Calculated properties

Formula & Space group & System & Method & Remark & Result \\
\hline
trigonal Ga$_{2}$Al$_{2}$P$_{3}$Sb & P3m1 & neutral $\mathrm{Al_{Sb}}$ defect, cell size N$_{atoms}$ = 32 & r2SCAN meta-GGA & - & theoretical gap between filled and empty levels 0.000 eV \\
trigonal Ba$_{3}$ZrFe$_{2}$O$_{9}$ & P$\bar{3}$m1 & $\mathrm{Ca_{Ba}}$ defect (site 2 of 2), 1 out of 9 & WC & doubtful: the cells may differ in a second way, such as a distortion that only some of them made, so their differences needn't come from the stated change & theoretical gap between filled and empty levels 0.048 eV \\
monoclinic Ga$_{6}$PAs$_{4}$Sb & Cm & $\mathrm{Pb_{Ga}}$ defect (site 1 of 6), 1 out of 18 & DFT (PBEsol) & - & theoretical gap between filled and empty levels 0.000 eV \\
cubic Cs$_{2}$MnCl$_{6}$ & Fm$\bar{3}$m & neutral $\mathrm{V_{Cl}}$ defect, cell size N$_{atoms}$ = 36 & DFT (PBEsol) & - & theoretical gap between filled and empty levels 0.402 eV \\
TiO2-II & Pbcn & Co substituting for Ti, 12.5% Co & DFT (PBEsol) & - & theoretical gap between filled and empty levels 0.068 eV \\
RaHN & I4mm & neutral H interstitial, 24-atom cell & HSE06 hybrid DFT & - & theoretical gap between filled and empty levels 0.810 eV; net spin moment of the cell 1 μB; largest spin moment on one atom 0.236 μB \\
Ba2ZrTiN4 & P4mm & O substituting for N (next to 1 Zr), 1 in 16 & PBE0 & - & theoretical gap between filled and empty levels 0.000 eV \\
HfZrSSe3 & P2/m & neutral Se vacancy (site 3 of 3), 24-atom cell & DFT-LDA & doubtful: the moment doesn't fit the electron count, so bands are partly filled on this k-mesh & theoretical gap between filled and empty levels 0.000 eV \\